First-principles data

At the rev-vdW-DF2 level, the reaction Mo((CH3)3CNH2)((CH3)3CN)N* → Mo((CH3)3CN)N* + (CH3)3CNH2* on Mo/N-terminated β-Mo2N(001) shows a Mo-N distance in the transition state (breaking bond) of 3.12 Å, a magnitude of the transition state's imaginary frequency (rigid slab) of 549 cm-1, a net Bader charge on the adsorbate in the transition state of -0.90 e and a zero-point correction to the forward barrier of -0.07 eV.